{"formula": "Al in place of one N atom 0.8 Å below the N-terminated ε-TaN(10-11) surface", "case": "Al displaced from the lattice site after relaxation", "xc": "r2SCAN+rVV10 on rescaled rev-vdW-DF2 geometries", "remark": "the same calculation in rev-vdW-DF2 missed its lab check on pure metals", "substitution energy (Al taken from solid Al, N returned to gaseous NH3 minus 3/2 H2) [eV]": 1.37, "energy change on moving the impurity to this site from an equivalent site 4.8 Å below the surface [eV]": -7.14}
{"formula": "Si in place of one Al atom 1.1 Å below the Al-terminated Al3Ta(110) surface", "xc": "BEEF-vdW on rescaled rev-vdW-DF2 geometries", "remark": "the same calculation in rev-vdW-DF2 missed its lab check on pure metals", "E_sub (Si replacing Al, solid Si and Al as references) [eV]": 0.16, "energy change on moving the impurity to this site from an equivalent site 4.0 Å below the surface [eV]": 0.01}
{"formula": "single arsenic atom substituted into the niobium lattice 4.6 Å beneath the (110) face", "xc": "r2SCAN+rVV10 on rescaled rev-vdW-DF2 geometries", "remark": "the same calculation in rev-vdW-DF2 missed its lab check on pure metals", "substitution energy E_sub with AsH3 gas minus 3/2 H2 as the As reservoir and solid Nb as the Nb reservoir [eV]": -1.97}
{"formula": "F in place of one Co atom 3.8 Å below the Si-terminated CoSi2(111) surface", "case": "F relaxes off the site", "xc": "r2SCAN+rVV10 on rescaled rev-vdW-DF2 geometries", "remark": "the same calculation in rev-vdW-DF2 missed its lab check on pure metals; the thin clean slab is slightly more stable with its upper planes slid", "formation energy of substitutional F on the Co site, with μ_F from gas-phase HF − ½ H2 and μ_Co from ferromagnetic bulk Co [eV]": 2.51}
{"formula": "Al/Ir-terminated IrAl(110) with one Ir atom 2.3 Å below the surface replaced by Sb", "xc": "BEEF-vdW on rescaled rev-vdW-DF2 geometries", "remark": "the same calculation in rev-vdW-DF2 missed its lab check on pure metals", "substitution energy E_sub with SbH3 gas minus 3/2 H2 as the Sb reservoir and solid Ir as the Ir reservoir [eV]": 2.18, "energy change on moving the impurity to this site from an equivalent site 4.4 Å below the surface [eV]": -1.22}
{"formula": "single nickel atom substituted into the ruthenium lattice 4.2 Å beneath the (0001) face", "xc": "RPBE on rescaled rev-vdW-DF2 geometries", "remark": "the same calculation in rev-vdW-DF2 missed its lab check on pure metals", "substitution energy relative to bulk Ru and ferromagnetic bulk Ni [eV]": 0.29}
{"formula": "Mo in place of one Si atom 1.5 Å below the Si-terminated IrSi(011) surface", "case": "axes b < a < c", "xc": "BEEF-vdW on rescaled rev-vdW-DF2 geometries", "remark": "the same calculation in rev-vdW-DF2 missed its lab check on pure metals; a whole plane shifted sideways, so it may depend on the slab's size", "E_sub (Mo replacing Si, solid Mo and Si as references) [eV]": 2.18}
{"formula": "Ni/Si-terminated NiSi(010) with one Si atom 1.6 Å below the surface replaced by Al", "case": "axes chosen so that b < a < c", "xc": "rev-vdW-DF2", "remark": "this method missed its lab check on pure metals", "E_sub (Al replacing Si, solid Al and Si as references) [eV]": 0.03, "energy change on moving the impurity to this site from an equivalent site 5.0 Å below the surface [eV]": 0.07}